DFT results

At the EAM (force field) level, the (100) surface plane of tetragonal AgAl<sub>3</sub> (space group No. 129) (8.6 Å film) shows a surface energy per unit area of 1.1 J m⁻².

According to DFT (LDA), the (001) surface of Na2TiO3 (space group C2/c) (10.0 Å film) (remark: doubtful: it includes the strain energy of another functional's geometry) has a surface energy per unit area of 1.1 J m⁻².

According to PET-OMat-S (machine-learned potential), the (11-20) surface plane of trigonal YAgS<sub>2</sub> (space group No. 156) (8.0 Å film) has a surface energy per unit area of 0.5 J m⁻².

At the DFT-PBEsol level, the (110) surface of Hf3ZrC4 (space group P4/mmm) (4.6 Å film) shows a surface energy per unit area of 2.0 J m⁻².

According to r²SCAN+SOC, the (100) surface of BaCa (space group P4/nmm) (14.0 Å film) (remark: doubtful: it includes the strain energy of another functional's geometry) has a surface energy per unit area of 0.4 J m⁻².

According to HSEsol, the (110) surface plane of orthorhombic FeIrCo<sub>4</sub> (space group No. 47) (4.1 Å film) (remark: not the ground state; doubtful: it includes the strain energy of another functional's geometry) has a surface energy per unit area of 2.4 J m⁻².

According to DFT-PBEsol, the (100) surface of MgY4In3 (space group I4/mmm) (5.2 Å film) has a surface energy per unit area of 1.1 J m⁻².

According to optPBE-vdW, the (110) surface plane of monoclinic PtNiGa (space group No. 12) (10.2 Å film) (remark: doubtful: it includes the strain energy of another functional's geometry) has a surface energy per unit area of 1.7 J m⁻².

At the hybrid DFT (HSE06) level, the (100) surface plane of orthorhombic beryllium silicon nitride (5.0 Å film) shows a surface energy per unit area of 2.2 J m⁻².

According to hybrid DFT (HSE06), the (110) surface plane of tetragonal Fe<sub>2</sub>CoPt<sub>2</sub>Ni (space group No. 99) (7.5 Å film) (remark: doubtful: it includes the strain energy of another functional's geometry) has a surface energy per unit area of 1.9 J m⁻².

At the DFT-PBEsol level, the (001) surface plane of cubic CdHfF<sub>6</sub> (space group No. 225) (8.4 Å film) shows a surface energy per unit area of 0.3 J m⁻².

According to hybrid DFT (HSE06), the (100) surface plane of tetragonal Hf<sub>2</sub>Au<sub>3</sub> (space group No. 129) (3.5 Å film) (remark: doubtful: it includes the strain energy of another functional's geometry) has a surface energy per unit area of 1.7 J m⁻².

At the PET-MAD-S 1.6 (machine-learned potential) level, the (010) surface plane of monoclinic Ba<sub>3</sub>NF<sub>3</sub> (space group No. 11) (8.0 Å film) shows a surface energy per unit area of 0.5 J m⁻².

According to DFT (r2SCAN), the (10-10) surface plane of trigonal NaIrS<sub>2</sub> (space group No. 164) (12.6 Å film) has a surface energy per unit area of 0.9 J m⁻².

At the DFT-PBEsol level, the (11-20) surface of InAl2NAs2 (space group P3m1) (5.8 Å film) shows a surface energy per unit area of 0.8 J m⁻².

At the DFT-PBEsol level, the (11-20) surface of Mo2AlC (space group R3m) (7.5 Å film) shows a surface energy per unit area of 2.7 J m⁻².

According to DFT (r2SCAN), the (110) surface plane of monoclinic Ta<sub>4</sub>Nb<sub>2</sub>C<sub>5</sub> (space group No. 12) (13.5 Å film) has a surface energy per unit area of 3.0 J m⁻².

At the hybrid DFT (HSE06) level, the (110) surface of Ca5Zn4Ge (space group P4/mmm) (7.6 Å film) (remark: doubtful: it includes the strain energy of another functional's geometry) shows a surface energy per unit area of 0.7 J m⁻².

At the TM level, the (001) surface plane of tetragonal Ta<sub>2</sub>WC<sub>3</sub> (space group No. 139) (6.6 Å film) (remark: doubtful: it includes the strain energy of another functional's geometry) shows a surface energy per unit area of 1.8 J m⁻².

According to DFT (LDA), the (001) surface plane of monoclinic Mn<sub>3</sub>Co<sub>2</sub> (space group No. 15) (5.8 Å film) (remark: doubtful: it includes the strain energy of another functional's geometry) has a surface energy per unit area of 4.7 J m⁻².

At the DFT-PBEsol level, the (100) surface of Au5Ga2Ge2 (space group C2/m) (10.7 Å film) shows a surface energy per unit area of 0.7 J m⁻².

According to rVV10, the (110) surface plane of ZrNiGe half-Heusler (6.2 Å film) (remark: doubtful: it includes the strain energy of another functional's geometry) has a surface energy per unit area of 2.2 J m⁻².

At the DFT-PBEsol level, the (100) surface of Rh2ZnIn2 (space group P4/mbm) (13.0 Å film) shows a surface energy per unit area of 1.8 J m⁻².

At the vdW-DF2 level, the (110) surface plane of tetragonal Zr<sub>5</sub>MoRh<sub>4</sub> (space group No. 123) (4.7 Å film) (remark: doubtful: it includes the strain energy of another functional's geometry) shows a surface energy per unit area of 1.4 J m⁻².